formula; symmetry; system; theory; remark; axial hyperfine parameter b of ⁹¹Zr (defined by A∥ = a + 2b) [MHz]
monoclinic zirconia; P21/c; silver replacing zirconium (Ag_Zr), charge 0, spin 1/2, about C1 symmetry, nucleus: Zr with 7 O at 2.08 to 2.18 Å, 2.08 Å from the atom with the most spin; PBEsol on HSE06 geometries; "a lower, rearranged state exists; the isotropic part lacks core polarization"; -0.40